DFT results

Al2O3(0001) (α phase, clean surface), surface Al atom (bonded to 3 O, and to 2 Cl of the adsorbate; 0.5 Å above the adsorbate-free surface's top heavy atom) beside reacted Si2Cl6 (split into Cl5Si2 (on Al and O) and Cl (on Al)), adsorbed at an areal density of 0.73/nm² by HSE06 ΔSCF on r2SCAN+rVV10 geometries (remark: its lab check passed, but had no case like this; its calibration, in a metal, may not carry over; other products may be lower) -> Al 2p3/2 core ionization energy (relative to the vacuum level of the surface with no adsorbate, calibrated using one experimental peak) 79.25 eV
bare NiAl(110), surface Al atom (bonded to 6 Ni and 4 Al, and to C of the adsorbate; level with the adsorbate-free surface's top heavy atom) beside intact adsorbed CH2, coverage 1.08 per nm² by RPBE ΔSCF on r2SCAN+rVV10 geometries (remark: its lab check passed, but had no case like this; its calibration, in a metal, may not carry over) -> BE(Al 2p3/2) relative to the Fermi edge with single-line experimental calibration 72.79 eV